DFT results

PBEsol ΔSCF on r2SCAN+rVV10 geometries gives a C atom (bonded to H, 2 C and Mg, and to Ta of the surface; C-C 1.57 to 1.63 Å, C-Mg 2.20 Å, C-surface Ta 2.38 Å; one of 2 alike) of intact adsorbed MgCp2 on structurally distorted (100)-oriented cubic TaN with a bare surface (coverage = 0.65/nm2) (remark: not checked against measurements; the thin slab distorts; the surface is metastable, as it has a lower form; partly dissociated, with a bond stretched by over 18%; the slab is probably too thin, so it may be 0.4 eV off) a core-level C 1s binding-energy shift (relative to C bonded to H, 2 C and Mg in gaseous MgCp2, after adding the adsorbate-free surface's work function) of -2.28 eV.

HSE06 ΔSCF on r2SCAN+rVV10 geometries predicts that a C atom (bonded to 3 H and C) of intact adsorbed EtOH on bare 4H-SiC(11-20) (coverage = 0.93/nm2) (remark: not checked against measurements; at best metastable, as a reacted form is lower) has a C 1s CLS vs. C bonded to 3 H and C in gas-phase ethanol of 0.19 eV.

r2SCAN ΔSCF on r2SCAN+rVV10 geometries predicts that a C atom (bonded to O and 2 C) of intact adsorbed hexafluoroacetylacetone (enol) on hydroxylated hexagonal La2O3(0001), with 10.0 OH per nm² (coverage 0.83 per nm²) (remark: not checked against measurements; one of several forms of this termination; the surface is metastable, as it has a lower form; a bond of the surface opens; a little less sure, as it converged slowly) has a C 1s core-level shift (CLS) with respect to the C atom of the free Hhfac molecule that is bonded to O and 2 C and lies 1.31, 1.36 and 1.52 Å from its heavy neighbours of -4.00 eV and a final-state (screening) part of the C 1s shift (relative to C bonded to O and 2 C in gaseous Hhfac, 1.31, 1.36 and 1.52 Å from its heavy neighbours) of -1.02 eV.

r2SCAN ΔSCF on r2SCAN+rVV10 geometries predicts that a C atom (bonded to H and 2 O) of intact adsorbed HCOOH on clean Cu2O(111) (coverage = 0.81/nm2) (remark: not checked against measurements; another termination may be more stable; the surface is metastable, as it has a lower form; partly dissociated, with a bond stretched by over 18%; includes a rearrangement of the slab; less sure, as electrons probably drifted into a level that the hole pulls down) has a C 1s core-electron binding energy shift (ΔCEBE) from C attached to H and 2 O in gaseous HCOOH of -2.68 eV and a final-state (screening) contribution to the C 1s binding-energy shift relative to C bonded to H and 2 O in gaseous HCOOH of -3.43 eV.

PBEsol ΔSCF on r2SCAN+rVV10 geometries gives a C atom (bonded to 3 H and C; one of 4 alike) of intact adsorbed Ti(OEt)4 on OH-terminated α-cristobalite SiO2(101) bearing 4.9 single Si–OH groups per square nanometer (coverage = 0.61/nm2) (remark: not checked against measurements) a core-level C 1s binding-energy shift (relative to C bonded to 3 H and C in gaseous Ti(OEt)4) of -0.40 eV.

HSE06 ΔSCF on r2SCAN+rVV10 geometries predicts that a C atom (bonded to H, 2 C and Ru; one of 5 alike) of intact adsorbed (2,4-dimethylpentadienyl)(ethylcyclopentadienyl)ruthenium on HfO2(-111) (monoclinic, hydroxylated, 2.3 terminal OH nm⁻² + 2.3 bridging OH nm⁻²) (coverage = 0.76/nm2) (remark: not checked against measurements) has a core-level C 1s binding-energy shift (relative to C bonded to H, 2 C and Ru in gaseous Ru(EtCp)(dmpd), a mean over 5 such atoms) of 0.01 eV.

RPBE ΔSCF on r2SCAN+rVV10 geometries predicts that a C atom (bonded to H, 2 C and Ru; one of 4 alike) of intact adsorbed tricarbonyl(1,3-cyclohexadiene)ruthenium on clean RuAl(110) (coverage = 1.00/nm2) (remark: not checked against measurements) has a core-level C 1s binding-energy shift (relative to C bonded to H, 2 C and Ru in gaseous Ru(chd)(CO)3, a mean over 4 such atoms, after adding the adsorbate-free surface's work function) of -1.99 eV.

HSE06 ΔSCF on r2SCAN+rVV10 geometries gives a C atom (bonded to 3 F and C; one of 2 alike) of intact adsorbed hexafluoroacetylacetone (enol) on bare Si0.5Ge0.5(100), with buckled dimers (p(2×2)) (coverage 0.82 per nm²) (remark: not checked against measurements; one random arrangement of the alloy; less sure, as electrons probably drifted into a level that the hole pulls down) a core-level C 1s binding-energy shift relative to C bonded to 3 F and C in gaseous Hhfac, a mean over 2 such atoms of -2.14 eV.

r2SCAN ΔSCF on r2SCAN+rVV10 geometries predicts that a C atom (in C2H6N; bonded to 3 H and N; C-N 1.44 Å) of the adsorbed product of the step Ta(NMe2)5 → Ta(NMe2)4* + NMe2* on clean Ru(0001) surface (coverage = 0.99/nm2) (remark: not checked against measurements; the product may have lower forms) has a C 1s XPS chemical shift vs. C bonded to 3 H and N in gas-phase Ta[N(CH3)2]5 (adsorbate-free surface work function added) of -0.10 eV.

r2SCAN ΔSCF on r2SCAN+rVV10 geometries gives a C atom (bonded to 3 H and C; one of 2 alike) of intact adsorbed acetone on clean Ge(100)-p(2×2) with buckled dimers (coverage = 0.78/nm2) (remark: not checked against measurements) a C 1s XPS binding-energy shift relative to C bonded to 3 H and C in gaseous 2-propanone of -2.02 eV, an initial-state part of the C 1s shift (relative to C bonded to 3 H and C in gaseous acetone) of -0.01 eV and a final-state (screening) part of the C 1s shift (relative to C bonded to 3 H and C in gaseous acetone) of -2.01 eV.

r2SCAN ΔSCF on r2SCAN+rVV10 geometries gives a C atom (bonded to H and 2 C, and to Al of the surface; one of 2 alike) of adsorbed RuCp2 (with a ligand detached from its metal) on bare AlN(10-10) (coverage 1.08 per nm²) (remark: not checked against measurements; partly dissociated, with a bond stretched by over 18%) a core-level C 1s binding-energy shift (relative to C bonded to H, 2 C and Ru in gaseous RuCp2) of -0.62 eV, an initial-state part of the C 1s shift (relative to C bonded to H, 2 C and Ru in gaseous RuCp2) of 0.54 eV and a final-state (screening) part of the C 1s shift (relative to C bonded to H, 2 C and Ru in gaseous RuCp2) of -1.16 eV.

r2SCAN ΔSCF on r2SCAN+rVV10 geometries predicts that a C atom (in C5H2F6O2; bonded to 3 F and C; one of 2 alike) of reacted hexafluoroacetylacetone (enol) (inserted into a surface Si-Si bond) on Si(100)(2×1) with 0.5 ML NH2 and 0.5 ML H paired on each dimer, with NH2 confined to one side of the row (coverage = 0.85/nm2) (remark: not checked against measurements; other products may be lower; less sure, as electrons probably drifted into a level that the hole pulls down) has a core-level C 1s binding-energy shift relative to C bonded to 3 F and C in gaseous Hhfac, a mean over 2 such atoms of -2.11 eV and a final-state (screening) part of the C 1s shift (relative to C bonded to 3 F and C in gaseous Hhfac, a mean over 2 such atoms) of -1.28 eV.